Simulation summary

[HSE03] Au3Cu2In [P-6m2, #187] (remark: doubtful): near-Fermi-level density of states (DOS, window half-width ≈ 0.2 eV) = 0.237 states/eV per atom
[HSE06 hybrid DFT] Co2Al2SiGe [Imma, #74] (remark: doubtful: the cells may be in different spin or electronic states, so their differences needn't come from the stated change): ΔH_mix relative to CoAlGe (P4/nmm) and CoAlSi (P4/nmm) = -26.48 meV atom⁻¹
[PET-OMAD-S (machine-learned potential)] Ga2AlP2Sb [Cm]: formation enthalpy = -0.32 eV per atom
[HSE06 hybrid DFT] LaC [I-43m]: computed bandgap = 0.00 eV
[r2SCAN meta-GGA] Mg3BeSe4 [P-43m, #215]: formation enthalpy = -1.29 eV per atom
[DFT (PBEsol)] InBN2 [P-4m2]: lowest q = 0 optical phonon frequency ν_opt (minus sign if imaginary) = 243.9 1/cm, κl,avg (300 K) = 38.08 W/(m·K), κ_lat ⊥ c at 300 K = 41.39 W/(m·K), average κL at 300 K (isotopically pure) = 38.41 W/(m·K)
[SevenNet-l3i5 (machine-learned potential)] MgMo2Pt3 [P4/mmm]: lowest q = 0 optical phonon frequency ν_opt (minus sign if imaginary) = 56.57 1/cm
[r2SCAN meta-GGA] Zn4Se2STe [Pm, #6] (remark: doubtful: it includes the strain energy of another functional's geometry): formation enthalpy = -0.59 eV per atom